Cd3HgSe3Te [P3m1] by DFT (PBEsol) → computed ε(lowest unoccupied) − ε(highest occupied) 0.000 eV
Mg4CdTe5 [R3m], (11-20) facet, film 9.1 angstroms in thickness by r2SCAN meta-GGA → surface energy σ 0.36 J m⁻²
ZrTiAg [I4mm], (100) facet, film 9.3 angstroms in thickness by DFT (PBEsol) → mean density of states in a window of roughly ±0.2 eV centred on EF 1.211 states/eV per atom
Hf2TaMoSi2 [Pmc21] by vdW-DF-cx (remark: doubtful: it includes the strain energy of another functional's geometry) → enthalpy of formation -0.76 eV per atom
tetragonal PdS by HSE06 hybrid DFT → computed largest Eg near the Fermi energy 0.877 eV, computed ε(lowest unoccupied) − ε(highest occupied) 0.877 eV [lab value: band gap = 1.6 eV (approximate, n-type)]
HfSeTe [Pm], sheet, 2L by rVV10 → cleavage energy Ecl 0.39 J m⁻²
Ta4VN5 [P-6m2], nickel dopant on a vanadium site (Ni_V), 1 out of 4 by DFT (PBEsol) → mean density of states in a window of roughly ±0.4 eV centred on EF 0.249 states/eV per atom, spin polarization P close to the Fermi level 0.75 %, cell spin magnetic moment 0.728 μ_B, largest local magnetic moment (spin contribution) 0.417 μ_B
TiNb4 [C2/m], (100) surface, 13.4 Å film by r2SCAN meta-GGA → ⟨dNN⟩ 2.756 Å, separation of the film's two opposite outermost atomic planes 11.92 Å, shortest interatomic distance 2.725 Å
CdSnZnO3 [P21/m], (010) surface, 8.8 Å film by r²SCAN+D3(BJ) → surface energy σ 0.77 J m⁻²
matlockite-type BaFI [P4/nmm], (100) surface, 4.6 Å film by r2SCAN meta-GGA (remark: doubtful: it includes the strain energy of another functional's geometry) → surface energy σ 0.25 J m⁻²
CaTaGe [P4/nmm], (101) facet, film 7.2 angstroms in thickness by r²SCAN+SOC → E_vac − EF 2.34 eV
TaV2Mn3 [P4/mmm] by MACE-MPA-0 (machine-learned potential) → enthalpy of formation -0.27 eV per atom
MgY3Sc3Se8 [R-3m], neutral hydrogen in an interstitial position (H_i), 30-atom cell, chemical potentials of the pure elements by MACE-MPA-0 (machine-learned potential) → defect formation energy 0.10 eV
RhPdNiAl [F-43m] by WC → mean density of states in a window of roughly ±0.4 eV centred on EF 1.145 states/eV per atom, spin polarization P close to the Fermi level -49.37 %, largest local magnetic moment (spin contribution) 0.634 μ_B
Sn2HgBi2 [P-1], (100) facet, film 13.2 angstroms in thickness by HSE06 hybrid DFT → mean density of states in a window of roughly ±0.2 eV centred on EF 0.397 states/eV per atom
Mg2NiO3 [P-3m1], (11-20) facet, film 7.5 angstroms in thickness by rigid-ion Morse (force field) → surface energy σ 2.03 J m⁻²
Pd20Te7 [R-3], zinc dopant on a palladium site (Zn_Pd) (site 3 of 4), 1 out of 20 by SG4 → mean density of states in a window of roughly ±0.4 eV centred on EF 0.438 states/eV per atom
SrO4Cl2 [Ccce], sheet, 1 layer by rev-vdW-DF2 → effective mass of electrons 0.94 mₑ
Cr2Ag2SbS6 [C2/m], (010) facet, film 5.4 angstroms in thickness by HSE06 hybrid DFT → net magnetic moment μ 0.45 μB/atom
corundum-type In2O3 [R-3c], rhodium dopant on an indium site (Rh_In), 1 out of 12 by HSE06 hybrid DFT → computed ε(lowest unoccupied) − ε(highest occupied) 1.796 eV
CoI2O6 [P21], (001) surface, 9.3 Å film by r²SCAN+rVV10 → net magnetic moment μ 0.33 μB/atom
HfZr5O6 [P-62m] by DFT (PBEsol) → enthalpy of formation -2.78 eV per atom
Na3Ba3PBi2 [P31m], neutral P interstitial, 27-atom cell, from the pure elements by SOGGA11 (remark: doubtful: it includes the strain energy of another functional's geometry) → defect formation energy 0.72 eV
Na2ZnPH [P21/m], (100) facet, film 17.9 angstroms in thickness by DFT-LDA → EA 0.72 eV